amorphous SiO2 with one OH group to six Si (modelled as Si36O75H6), reaction Si-O + CH3OH → Si-OCH3 + H-O of one molecule with one Si-O bond, at one 1.64 Å bond picked as typical, with the attacked Si bonded to 4 O, and the leaving O to 2 Si at an angle of 132° to the bond
functional: r2SCAN on r2SCAN+rVV10 geometries
remark: not checked against measurements; the glass is a bond-switching model; includes a lasting rearrangement of the glass
energy of the unreacted molecule adjacent to the bond vs. the isolated molecule and guest-free glass: -0.12 eV

borophosphosilicate glass (BPSG) with 3 B and 2 P atoms per 14 Si atoms (Si28B6P4O75 cell), reaction P-O + HBr → P-Br + H-O of one molecule with one P-O bond, P–O scission at a site chosen as representative, 1.56 Å bond, target P bound to 4 O, leaving-group O shared by 1 P and 1 Si with a bridging angle of 143°
functional: rev-vdW-DF2 on r2SCAN+rVV10 geometries
remark: not checked against measurements; the glass is a bond-switching model; includes a lasting rearrangement of the glass
energy of the unreacted molecule adjacent to the bond vs. the isolated molecule and guest-free glass: -0.37 eV

a-SiOCN containing 11 at.% H (Si40O40N18C10H14 cell), reaction Si-O + CH3OH → Si-OCH3 + H-O of one molecule with one Si-O bond, single reaction site picked for a low TS: breaking bond 1.63 Å, first shell of attacked Si 4 O, first shell of leaving O 2 Si, angle at leaving atom 156°
functional: rev-vdW-DF2 on r2SCAN+rVV10 geometries
remark: not checked against measurements; the glass is a bond-switching model
energy of the unreacted molecule adjacent to the bond vs. the isolated molecule and guest-free glass: -0.80 eV

amorphous SiC:H dielectric whose H atomic fraction is 42% (represented by Si40C44H60), reaction Si-C + CH3OH → Si-OCH3 + H-C of one molecule with one Si-C bond, at a representative 1.89 Å Si–C bond, with the attacked Si coordinated by 4 C, and the leaving C by 2 H and 2 Si at 105°, 107° and 115° to that bond
functional: r2SCAN on r2SCAN+rVV10 geometries
remark: not checked against measurements; the glass is a bond-switching model
energy of the unreacted molecule adjacent to the bond vs. the isolated molecule and guest-free glass: 0.49 eV

amorphous Zr2Al2O7, reaction Al-O + H2 → Al-H + H-O of one molecule with one Al-O bond, at one 1.73 Å bond picked as typical, with the attacked Al bonded to 4 O, and the leaving O to 2 Al and 1 Zr at angles of 117° and 130° to the bond
functional: r2SCAN+rVV10
remark: not checked against measurements; a learned potential made the glass; other bonds change too; the search is unsure in glasses with a metal
energy of the unreacted molecule adjacent to the bond vs. the isolated molecule and guest-free glass: 1.28 eV

a-HfAl2O5, reaction Al-O + H2 → Al-H + H-O of one molecule with one Al-O bond, for one representative 1.82 Å Al–O bond, attacked Al coordinated by 5 O, leaving O by 3 Al, at 98° and 132° to the breaking bond
functional: r2SCAN on r2SCAN+rVV10 geometries
remark: not checked against measurements; a learned potential made the glass; other bonds change too; the search is unsure in glasses with a metal
energy of the unreacted molecule adjacent to the bond vs. the isolated molecule and guest-free glass: 1.25 eV

amorphous Hf2Si2O5N2, reaction Si-O + H2 → Si-H + H-O of one molecule with one Si-O bond, at one 1.59 Å bond picked as typical, with the attacked Si bonded to 2 O and 2 N, and the leaving O to 1 Si and 1 Hf at an angle of 171° to the bond
functional: r2SCAN on r2SCAN+rVV10 geometries
remark: not checked against measurements; a learned potential made the glass; the search is unsure in glasses with a metal
energy of the unreacted molecule adjacent to the bond vs. the isolated molecule and guest-free glass: -0.17 eV

amorphous SiO2 of low density, reaction Si-O + NH3 → Si-NH2 + H-O of one molecule with one Si-O bond, at one 1.63 Å bond picked for a low transition state and for a low product, with the attacked Si bonded to 4 O, and the leaving O to 2 Si at an angle of 160° to the bond
functional: r2SCAN+rVV10
remark: not checked against measurements; the glass is a bond-switching model
energy of the unreacted molecule adjacent to the bond vs. the isolated molecule and guest-free glass: -0.86 eV

a-As2Se3, reaction As-As + H2 → As-H + H-As of one molecule with one As-As bond, at one 2.54 Å bond picked for a low product, with the attacked As bonded to 2 Se and 1 As, and the leaving As to 2 Se and 1 As at angles of 84° and 114° to the bond
functional: r2SCAN on r2SCAN+rVV10 geometries
remark: not checked against measurements; a learned potential made the glass
energy of the unreacted molecule adjacent to the bond vs. the isolated molecule and guest-free glass: 0.16 eV

a-Nb2O5, reaction Nb-O + H2S → Nb-SH + H-O of one molecule with one Nb-O bond, attack on Nb bonded to 5 O, cleaving one 1.83 Å bond to O that bridges 2 Nb at 109°, site chosen for low product energy
functional: PBE0-D3(BJ) on r2SCAN+rVV10 geometries
remark: not checked against measurements; a learned potential made the glass; the search is unsure in glasses with a metal
energy of the unreacted molecule adjacent to the bond vs. the isolated molecule and guest-free glass: -0.27 eV